Calculated properties

An In atom (neighbours O at 2.09, 2.12, 2.20 and 2.27 Å; H at 1.82 Å; nearest metal Zn at 3.02 Å; 1.82 Å from the defect) at interstitial H (charge -1; as H on metal; nearest metals In at 1.8 Å, In at 2.0 Å, Ga at 2.7 Å, Zn at 2.7 Å and Zn at 3.0 Å) in am-InGaZnO4 was studied in DFT-r2SCAN (remark: not checked against measurements; a learned potential made the glass; usually not the lowest form at this charge; includes a lasting rearrangement of the glass; without the cell's charged background, about 0.2 eV higher per unit of positive charge; with the core hole its sign may differ), where its initial-state ΔBE(In 1s) vs. the In mean in the defect-free film equals 0.40 eV and its change in the atom's initial-state In 1s binding energy on introducing the defect equals 0.43 eV.